DFT-LDA predicts that Al₂NP [R3m] (under biaxial strain of -0.8% in the (0001) plane) has a mean atomic volume of 14.5 Å³/atom.